Calculated properties

crystal & symmetry & case & functional & electron affinity [eV] \\
\hline
(11-20)-oriented trigonal AlB$_2$P$_3$ surface & P3m1, #156 & 6.8-Å-thick slab & HSEsol & 4.49 \\